DFT-PBEsol gives TaRh2 [Pnma] a density of states within about 0.4 eV of the Fermi level of 0.614 states/eV per atom. vdW-DF2 gives BeSnPAs [Cc] a hole mass (harmonic mean over directions) of 0.163 m_e.